Calculated properties

formula & method & remark & result \\
\hline
the reaction CH3I* → CH3* + I* on Ru(0001) & harmonic transition-state theory on rev-vdW-DF2 & this method missed its lab check on barriers & log10 of the forward rate constant in s⁻¹ at 200 °C 9.3; log10 of the forward rate constant in s⁻¹ at 300 °C 9.8; log10 of the forward rate constant in s⁻¹ at 400 °C 10.1; log₁₀(k_−1/s⁻¹), reverse step, per site with θ = 1 for each reacting adsorbate, T = 300 °C -6.7; base-10 logarithm of the reactive sticking coefficient at 300 °C 0.0 \\
elementary step CH2CHO* + * → CH2CO* + H* on Mo(110) & harmonic transition-state theory on rev-vdW-DF2 & this method missed its lab check on barriers & log10 of the forward rate constant in s⁻¹ at 200 °C 8.3; log10 of the forward rate constant in s⁻¹ at 300 °C 9.1; log10 of the forward rate constant in s⁻¹ at 400 °C 9.8; log₁₀(k_−1/s⁻¹), reverse step, per site with θ = 1 for each reacting adsorbate, T = 300 °C 5.7 \\